PBEsol predicts that Cd2SSe [P4/mmm] has a G_Hill of 34.31 GPa, a Hill-averaged Young's modulus of 89.65 GPa, an elastic tensor component C11 of 119.7 GPa, an elastic tensor component C12 of 62.50 GPa, an elastic tensor component C13 of 49.21 GPa and an elastic tensor component C33 of 133.6 GPa. HSE06@PBE gives alpha-quartz SiO2 [P3221] (-3.6% uniaxial strain along [0001]) a calculated electronic band gap of 7.57 eV. Experiment gives unstrained SiO2 (quartz, P3121) a band gap of 9.0 eV (approximate). PBEsol gives PbSrHfNbO6 [F-43m] ((001) plane strained biaxially by -0.5%) a crystal density of 8.246 g/cm3, an average nearest-neighbor distance of 2.177 Å, a d_min(Hf–first shell) of 2.049 Å, a maximum first-shell bond length around hafnium of 2.065 Å and an out-of-plane strain normal to (001) of 0.272 %. SevenNet-l3i5 (machine-learned potential) predicts that ZrMoNi6 [Pmm2] has a lowest optical-branch frequency at the BZ center (negative for an imaginary mode) of 96.62 cm-1. GLLB-SC predicts that In3GaO6 [R3] has an electron effective mass of 0.24 m_e. PET-MAD-S 1.6 (machine-learned potential) predicts that BaSrSi4 [P2/m] has a G_Hill of 32.45 GPa, a Hill-averaged Young's modulus of 80.42 GPa, a polycrystalline Poisson's ratio ν (Hill average) of 0.239, an aggregate compressional wave velocity VP of 4.985 km/s, a polycrystalline shear wave velocity of 2.919 km/s and a θD from the mean sound velocity of 331.7 K. HSE06@PBE gives SbIn3O6 [R3] a calculated electronic band gap of 2.19 eV. LDA gives GeBiSbS4 [R3m] (remark: doubtful) a harmonic mean of the directional hole effective masses of 0.246 m_e. PBE gives GaAl5N6 [R32] a harmonic mean of the directional hole effective masses of 0.504 m_e. PET-MAD-S 1.6 (machine-learned potential) predicts that GeSiC2 [I-42d] has a bulk modulus B0 of 193 GPa. SevenNet-l3i5 (machine-learned potential) predicts that K2BiNbO6 [Fm-3m] has a G_Hill of 82.39 GPa, a Hill-averaged Young's modulus of 202.9 GPa, an elastic tensor component C11 of 283.4 GPa, an elastic tensor component C12 of 47.00 GPa, an elastic tensor component C44 of 64.48 GPa and a polycrystalline Poisson's ratio ν (Hill average) of 0.231. WC gives rutile ruthenium(IV) oxide a density of states within about 0.2 eV of the Fermi energy of 0.558 states/eV per atom. PET-OMAD-S (machine-learned potential) predicts that tin [Imma] ((001) plane strained biaxially by -4.5%) (remark: doubtful) has a strain energy of 42.86 meV/atom and a mean biaxial stress (tension positive) of -5.899 GPa. PBE predicts that RbMg2AsS [I-4m2] (remark: doubtful) has a static dielectric constant κ of 9.6. PET-OMat-S (machine-learned potential) gives HfMoN2 [P-3m1] (-0.8% biaxial strain in the (10-10) plane) a strain energy of 2.462 meV/atom and a mean biaxial stress (tension positive) of -4.596 GPa. LDA predicts that Sr2H3I [P-3m1] (+1% strain applied along the [1-100] axis) has a volume per atom of 18.3 Å³/atom.